First-principles data

Task: estimate the r2SCAN on r2SCAN+rVV10 geometries result for a surface Zn atom (bonded to 3 O, and to O of the adsorbate; 1.3 Å below the adsorbate-free surface's top heavy atom) beside the adsorbed product of the step O-SnMe3* + H2O → O-SnMe2(OH)* + CH4 (earlier: SnMe4 binds at O-H and loses Me as CH4) on hydroxylated wurtzite ZnO(0001) (5.6 bridging OH/nm²) (0.92 nm⁻² coverage) (remark: the slab has an unscreened polarization field; the product may have lower forms).
Answer: Bader effective charge of zinc in the ground state 1.28 e and QTAIM charge of Zn in the presence of the core hole, including the hole's charge 1.87 e

Task: estimate the r2SCAN result for an extra Zn atom in amorphous Ga2O3 (charge +2, mean over cells) (remark: a learned potential made the glass).
Answer: QTAIM charge of Zn at the transition state of migration 1.28 e, saddle-point net spin moment for migration 0.0 μB, d<sub>min</sub>(Zn–X), X = any atom, migration saddle point 1.86 Å and saddle-point strain energy of the amorphous network during migration 4.19 eV